{"formula": "a-SiO2 with a surface OH coverage of 4.1 per nm²", "case": "reaction CCTBA → Co2(CO)5(C6H10)* + CO (CCTBA = dicobalt hexacarbonyl tert-butylacetylene), 1.45 nm² cell", "xc": "r2SCAN+rVV10", "remark": "one patch of a glass that a learned potential made; the saddle may be that of another motion; the slab has a lower form", "dTS(Co–O) of the bond formed in the reaction [Å]": 3.46, "Co–C separation at the saddle point for the bond that breaks [Å]": 3.58, "lower bound on the magnitude of the imaginary vibrational frequency at the transition state [1/cm]": 31, "ZPE(TS) − ZPE(separated reactants) [eV]": -0.05}
{"formula": "a-Al2O3 with a surface OH coverage of 7.2 per nm²", "case": "reaction CoCp(CO)2 → Co(CO)2* + C5H5* (CoCp(CO)2 = dicarbonyl(cyclopentadienyl)cobalt), 1.11 nm² cell", "xc": "r2SCAN+rVV10", "remark": "one patch of a glass that a learned potential made; other bonds change too; the saddle covers only part of the step; the slab has a lower form", "dTS(Co–O) of the bond formed in the reaction [Å]": 1.96, "dTS(C–Al) of the bond formed in the reaction [Å]": 2.16, "smallest of the 5 scissile cobalt–carbon bond distances at the transition state [Å]": 2.61, "longest of the 5 scissile Co–C bond lengths in the TS geometry [Å]": 3.84, "lower bound on the magnitude of the imaginary vibrational frequency at the transition state [1/cm]": 27}